First-principles data

According to PW6B95-D3(BJ)//ωB97X-D3(BJ), an intermediate of the gas-phase ligand exchange TaF5 + Al(N(CH3)2)3 → Ta(N(CH3)2)F4 + Al(N(CH3)2)2F (singlet spin state, old bonds retained alongside the new) (remark: not checked against measurements) has a H(298 K) − ΣH(free reactants, 298 K) of -186.1 kJ mol⁻¹.